Simulation summary

| formula | case | functional | remark | excess specific resistance relative to the clean boundary [fΩ m²] | area-specific resistance [fΩ m²] | electron reflection coefficient R (mean) [%] | conductance per area from the Landauer formula [×10¹⁵ S/m²] |
|---|---|---|---|---|---|---|---|
| boron at a Σ5 coincidence-site-lattice symmetric tilt boundary in fcc Ir, (210) plane and [001] tilt axis | interstitial, 3.03 solute atoms/nm² | LAK + Landauer transport | the same calculation in r2SCAN missed its lab check on pure metals' clean boundaries; may not be converged | 0.010 | 0.495 | 50.0 | 1.010 |
| Si substituting for Co at the Σ5 (310)[001] symmetric tilt grain boundary in fluorite CoSi2 | GB solute coverage = 1.12 atoms nm⁻² | LAK + Landauer transport | the same calculation in r2SCAN missed its lab check on pure metals' clean boundaries; a lower structure may exist; may not be converged | 0.36 | 2.84 | 69.1 | 0.2434 |
| P substituting for Ni at the Σ5 (310)[001] symmetric tilt grain boundary in CsCl-type NiAl | 3.86 solute atoms per nm² | r²SCAN + Landauer transport | this method missed its lab check on pure metals' clean boundaries; may not be converged | 0.709 | 1.28 | 56.2 | 0.4381 |
| Si substituting for Ni at the (011) twin boundary in MnP-type NiSi | 3.01 solute atoms per nm² | LAK + Landauer transport | the same calculation in r2SCAN missed its lab check on pure metals' clean boundaries; may not be converged | 0.25 | 2.13 | 54.4 | 0.2551 |
| Sn at the Σ7 STGB (boundary plane (21-30), tilt axis [0001]) in hcp Ru | taking the place of ruthenium atoms, 3.28 solute atoms per square nanometre | PBEsol + Landauer transport | the same calculation in r2SCAN missed its lab check on pure metals' clean boundaries; may not be converged | 0.296 | 0.876 | 56.1 | 0.6403 |
| Ta solute at the Σ5 (310)[001] STGB in bcc Mo | taking the place of molybdenum atoms, 1.27 solute atoms per square nanometre | LAK + Landauer transport | the same calculation in r2SCAN missed its lab check on pure metals' clean boundaries; the solute hardly binds there; the solute's site lies off the boundary plane; may not be converged | 0.033 | 0.736 | 46.5 | 0.6322 |
| interstitial O solute at the asymmetric 52.2° Σ75 (3 -4 0)/(2 -11 10) boundary in fcc Cu | MLIP stability rank 2/96 (rank 1 most stable), solute coverage 1.04 atoms/nm² | PBEsol + Landauer transport | the same calculation in r2SCAN missed its lab check on pure metals' clean boundaries | 0.107 | 0.302 | 26.1 | 0.8638 |
| W substituting for Cu at the (101)[010] symmetric tilt grain boundary in θ-CuAl2 | 1.08 solute atoms per nm² | r²SCAN + Landauer transport | this method missed its lab check on pure metals' clean boundaries; a lower structure of the clean boundary exists; may not be converged | 0.237 | 0.905 | 46.9 | 0.5184 |
| B on the Si sublattice at the (011) twin in C54 TiSi2 | solute coverage 3.53 nm⁻², axes a < b < c | LAK + Landauer transport | the same calculation in r2SCAN missed its lab check on pure metals' clean boundaries; may not be converged | 0.014 | 0.829 | 33.8 | 0.4075 |
| F at the Σ5 (310)[001] symmetric tilt grain boundary in fcc Rh | interstitial, 1.09 solute atoms per nm² | r²SCAN + Landauer transport | this method missed its lab check on pure metals' clean boundaries; may not be converged | -0.027 | 0.498 | 54.1 | 1.086 |
| substitutional S on the Al site of the Σ9(221)[1-10] symmetric tilt grain boundary in CsCl-type RuAl | GB solute coverage = 3.75 atoms nm⁻² | LAK + Landauer transport | the same calculation in r2SCAN missed its lab check on pure metals' clean boundaries; the solute changed the boundary's structure; may not be converged | 0.372 | 1.27 | 63.7 | 0.5003 |